With PET-MAD-S 1.6 (machine-learned potential), we obtain for HfVRe (Imma) (+4.5% shear strain between [001] and [100]) a strain energy of 6.556 meV atom⁻¹ and a τ of 2.899 GPa. With DFT-PBEsol, we obtain for RuIn3 (P42/mnm) (under biaxial strain of +1.2% in the (001) plane) a strain energy of 2.396 meV atom⁻¹ and a ⟨σ_∥⟩ (tension positive) of 1.688 GPa. Calculations on Ge7C (P3m1) ([0001]–[1-100] shear strain: +1.5%) with DFT-PBEsol yield a strain energy of 0.616 meV atom⁻¹ and a τ of 0.654 GPa. Calculations on ordered Mg0.5Zn0.5O (P3m1) (under biaxial strain of -1% in the (0001) plane) with PET-OMat-S (machine-learned potential) yield a strain energy of 1.586 meV atom⁻¹ and a ⟨σ_∥⟩ (tension positive) of -2.055 GPa.